{"compound": "Cu₂Nb₄O₁₁", "space_group": "Cc", "method": "r2SCAN+U", "average volume per atom [Å³ per atom]": 12}
{"compound": "Si7As5", "space_group": "P2/m", "method": "r²SCAN", "ΔH_f [eV atom⁻¹]": -0.1}
{"compound": "Cu₃GaNi₂Zn₄(105) surface", "space_group": "P4/mmm", "system": "no spin", "method": "r²SCAN", "specific surface energy [J m-2]": 1.4}
{"compound": "AuGe₃Sr₂", "space_group": "P6/mmm", "method": "r²SCAN", "average volume per atom [Å³ per atom]": 25}
{"compound": "B1 calcium polonide", "method": "PBEsol", "net magnetization [μ_B/atom]": 0.0}
{"compound": "Al₃C₃Lu₂N", "space_group": "P6₃/mmc", "system": "temperature: 900, bands: hse06, carriers: electrons, doping: 19", "method": "perturbation theory (r2SCAN)", "electronic relative permittivity ε_el provided to AMSET": 10.0}
{"compound": "NO₃Y₃", "space_group": "R-3m", "method": "HSE06", "average volume per atom [Å³ per atom]": 16}
{"compound": "NaAuGa2Te4", "space_group": "I-4", "method": "r2SCAN+rVV10", "calculated band gap [eV]": 0.6}
{"compound": "S₆Sn₅(001) surface", "space_group": "C2/m", "method": "r2SCAN+rVV10", "work function [eV]": 4.4}
{"compound": "Al₃Ga₂La₃O₁₂", "space_group": "I4₁/acd", "system": "temperature: 300", "method": "r²SCAN", "highest principal lattice thermal conductivity (LTC) at 300 K from an r2SCAN phonon BTE calculation [W/(m K)]": 7.77, "κ_L (avg., isotopically pure, 300 K, r2SCAN-BTE) [W/(m K)]": 7.45, "Γ_4ph/Γ_total of heat-carrying phonons at 300 K (r2SCAN, BTE) [%]": 2.8, "Λ_50 at 300 K (phonon BTE, r2SCAN) [nm]": 193.5, "lattice contribution to the thermal conductivity along a at 300 K (Boltzmann transport, r2SCAN functional) [W/(m K)]": 7.28, "lattice thermal conductivity along the b axis at 300 K (BTE, r2SCAN) [W/(m K)]": 7.28}
{"compound": "anhydrous calcium sulfate", "space_group": "I-42m", "experiment": "CaSO4 (insoluble anhydrite, Cmcm): formation enthalpy -1434.1 kJ/mol (298.15 K)", "method": "r2SCAN+rVV10", "ΔH_f [eV atom⁻¹]": -2.4}
{"compound": "ordered In₀.₅Al₀.₅S", "space_group": "I4/mcm", "method": "HSE06 with spin-orbit coupling where it matters, at 300 K", "conduction-band DOS effective mass from HSE06 [m_0]": 0.23}